Simulation summary

r²SCAN+rVV10 run on C2H7BaO8P in P21/c finished: effective electron mass in the a direction = 4.9 m₀, b-axis electron effective mass = 30 m₀
r²SCAN+U run on Sr2CoMoO6 in C2/m finished: b-axis electron effective mass = 1.8 m₀, effective electron mass at 10° to the [10−1] direction = 2.7 m₀, effective electron mass at 25° to the [101] direction = 3.5 m₀
DFT (r2SCAN) run on CuErS2 in Pnma finished: b-axis electron effective mass = 0.32 m₀, me*[001] = 2.6 m₀, effective electron mass in the a direction = 3.1 m₀
r²SCAN+rVV10 run on Mg2In2Se4S in P-3m1 finished: conduction-band effective mass parallel to the ab plane = 0.16 m₀, me*[001] = 0.19 m₀
DFT (r2SCAN) run on ZnCaF4 in Cmc21 finished: effective electron mass in the a direction = 0.57 m₀, me*[001] = 0.58 m₀, b-axis electron effective mass = 0.61 m₀
r²SCAN+rVV10 run on AuAgCl4 in C2/c finished: electron effective mass at 18° from the a axis = 0.67 m₀, electron m* at 18° relative to the a–b plane normal = 1.1 m₀, b-axis electron effective mass = 4.1 m₀
r²SCAN+U run on Mg2Cr3O8 in P-1 finished: effective electron mass at 8° to the [01−1] direction = 2.0 m₀, effective electron mass at 7° to the [011] direction = 7.8 m₀, effective electron mass at 6° to the a* axis = 17 m₀
DFT (r2SCAN) run on ordered Na0.5Li0.5ScF4 in Cmmm finished: me*[001] = 2.9 m₀, b-axis electron effective mass = 11 m₀, effective electron mass in the a direction = 16 m₀
r²SCAN+rVV10 run on Cs4O2F3 in C2/c finished: effective electron mass at 8° to the a* axis = 9.9 m₀
DFT (r2SCAN) run on SnCaRb2O4 in I-4 finished: conduction-band effective mass parallel to the ab plane = 0.46 m₀, me*[001] = 0.45 m₀
DFT (r2SCAN) run on SrBON in P21/c finished: effective electron mass at 2° to the [10−1] direction = 0.49 m₀, b-axis electron effective mass = 0.67 m₀, effective electron mass at 22° to the a* axis = 0.97 m₀
DFT (r2SCAN) run on VAcO4 in I41/amd finished: conduction-band effective mass parallel to the ab plane = 1.4 m₀, me*[001] = 1.2 m₀
DFT (r2SCAN) run on Pt2PdCdO6 in Cmmm finished: me*[001] = 2.4 m₀, b-axis electron effective mass = 3.6 m₀, effective electron mass in the a direction = 5.8 m₀
r²SCAN+rVV10 run on Al2CdTe2Se2 in P1 finished: effective electron mass at 12° to the [1−10] direction = 0.18 m₀, effective electron mass at 12° to the [110] direction = 0.19 m₀, electron m* at 6° relative to the a–b plane normal = 0.42 m₀
r²SCAN+rVV10 run on HoSm2Cs3Te6 in C2/m finished: b-axis electron effective mass = 0.41 m₀, effective electron mass in the a direction = 0.41 m₀, effective mass of electrons along the ab-plane normal = 0.61 m₀
r²SCAN+rVV10 run on UH2Cl2 in R-3m finished: conduction-band effective mass parallel to the ab plane = 3.2 m₀
r²SCAN+U run on MoZnTlF6 in Imma finished: b-axis electron effective mass = 0.78 m₀, effective electron mass in the a direction = 3.2 m₀, me*[001] = 6.0 m₀
DFT (r2SCAN) run on Mg3Na2H8 in C2/m finished: effective electron mass at 2° to the a* axis = 0.32 m₀, b-axis electron effective mass = 0.87 m₀, electron effective mass me* at 2° from c = 1.0 m₀
DFT (r2SCAN) run on ZnMg6CaO8 in P4/mmm finished: conduction-band effective mass parallel to the ab plane = 0.35 m₀, me*[001] = 0.40 m₀
DFT (r2SCAN) run on ErLiO2 in I41/amd finished: conduction-band effective mass parallel to the ab plane = 0.55 m₀, me*[001] = 0.36 m₀
r²SCAN+rVV10 run on CaCd(OH)2Cl2 in P3m1 finished: conduction-band effective mass parallel to the ab plane = 0.42 m₀, me*[001] = 0.71 m₀
DFT (r2SCAN) run on Nb2Ac3N5S2 in I4/mmm finished: conduction-band effective mass parallel to the ab plane = 0.11 m₀
DFT (r2SCAN) run on Ta4Ti2Ba7O21 in R-3m finished: conduction-band effective mass parallel to the ab plane = 1.7 m₀
r²SCAN+rVV10 run on ordered K1.5Li0.5PaS3 in C2/m finished: electron m* at 8° relative to the a–b plane normal = 3.5 m₀, electron effective mass at 8° from the a axis = 6.7 m₀, b-axis electron effective mass = 9.1 m₀
r²SCAN+rVV10 run on HoNaRb2Cl6 in I4/m finished: conduction-band effective mass parallel to the ab plane = 3.0 m₀, me*[001] = 1.7 m₀
DFT (r2SCAN) run on Ba3HfNb4O15 in P4bm finished: conduction-band effective mass parallel to the ab plane = 4.0 m₀, me*[001] = 0.55 m₀
r²SCAN+rVV10 run on AlInSrS4 in Cmcm finished: me*[001] = 0.19 m₀, b-axis electron effective mass = 0.42 m₀, effective electron mass in the a direction = 0.50 m₀
r²SCAN+rVV10 run on RuTe8Cl2 in C2/c finished: electron effective mass at 6° from the a axis = 0.28 m₀, electron m* at 6° relative to the a–b plane normal = 0.69 m₀, b-axis electron effective mass = 6.6 m₀
r²SCAN+rVV10 run on PuAcK2Te4 in P2/m finished: electron effective mass at 9° from the a axis = 7.2 m₀, b-axis electron effective mass = 23 m₀, electron m* at 9° relative to the a–b plane normal = 43 m₀
DFT (r2SCAN) run on NbSr3NaO6 in R-3c finished: conduction-band effective mass parallel to the ab plane = 2.0 m₀, me*[001] = 1.2 m₀
DFT (r2SCAN) run on Sr2CmO4 in Pbam finished: b-axis electron effective mass = 2.1 m₀, me*[001] = 4.0 m₀, effective electron mass in the a direction = 6.5 m₀
r²SCAN+U run on orthorhombic perovskite CoTbO3 finished: me*[001] = 0.92 m₀, effective electron mass in the a direction = 0.94 m₀, b-axis electron effective mass = 6.8 m₀